First-principles data

## non-crystalline Ga-Zn oxide of metal composition Ga:Zn = 5:1, Ga atom (bonded to 4 O at 1.84 to 2.02 Å), quenched structure 5, no defects
LAK on r²SCAN geometries results
remark: such values missed their lab check; a learned potential made the glass
⁷¹Ga NMR quadrupolar coupling parameter C_Q: -30.7 MHz